Calculated properties

When the point defect F_O (4-fold site) in BaPr₂CuO₅ (P4/mbm, No. 127) (1 of 20 replaced) is calculated with SevenNet-l3i5 (machine-learned potential), the substitution energy is -1.51 eV.